DFT results

* HfB2 (space group P6/mmm, hexagonal), AlB2-type structure, in tension along [2-1-10], other stresses relaxed: r2SCAN (remark: past the first instability in r2SCAN) interatomic distance for the most elongated B–B neighbor pair under 12.5% tensile strain 2.001 Å, interatomic distance for the most elongated B–B neighbor pair under 15% tensile strain 2.037 Å, interatomic distance for the most elongated B–B neighbor pair under 17.5% tensile strain 2.073 Å, interatomic distance for the most elongated B–B neighbor pair under 20% tensile strain 2.110 Å, interatomic distance for the most elongated B–B neighbor pair under 22.5% tensile strain 2.148 Å, interatomic distance for the most elongated B–B neighbor pair under 25% tensile strain 2.182 Å